Task: estimate the r²SCAN result for silver lead oxide (Ag5Pb2O6) (C2/m).
Answer: density 8.04 g/cm³, energy above competing phases 161 meV/atom, cohesive energy 3.26 eV/atom and states at Fermi level 0.31 per eV per atom

Q: What does GGA-PBE give for potassium nickel phosphide (KNi2P2) (I4/mmm)?
A: The density is 3.82 g/cm³, the energy above competing phases is -25 meV/atom, the cohesive energy is 3.98 eV/atom and the states at Fermi level is 0.51 per eV per atom.

Q: What does GGA-PBE give for cesium lead manganese telluride (Cs4PbMnTe4) (I-4)?
A: The density is 4.64 g/cm³, the energy above competing phases is 50 meV/atom and the cohesive energy is 2.69 eV/atom.

Q: What does r2SCAN+rVV10 give for K2TeOF4 (Cmcm)?
A: The density is 3.68 g/cm³, the energy above competing phases is 10 meV/atom and the cohesive energy is 3.83 eV/atom.